{"compound": "MgTe", "space_group": "R-3m", "system": "+1% biaxial strain in the (0001) plane", "method": "PBEsol on HSE06 bands + SOC", "remark": "doubtful", "isotropic average of the electron mobility at T = 300 K [cm²/Vs]": 97.61, "mean electron mobility in the plane of strain at 300 K [cm²/Vs]": 115.0, "300 K electron mobility, perpendicular to the plane of strain [cm²/Vs]": 62.80, "hole mobility μ_h at 300 K (averaged over directions) [cm²/Vs]": 64.90, "μ_p (∥ strained plane, avg., 300 K) [cm²/Vs]": 35.21, "300 K hole mobility in the direction normal to the strained plane [cm²/Vs]": 124.3}
{"compound": "In3GaP4", "space_group": "P-4m2", "method": "DFT (PBEsol)", "remark": "without LO-TO splitting", "highest Γ-point phonon frequency [1/cm]": 342}